Calculated properties

With DFT (r2SCAN), we obtain for SrCo2BeSi (#129) a density of 5.00 g/cm³, a cohesive energy of 3.98 eV/atom and a states at Fermi level of 0.375 per eV per atom.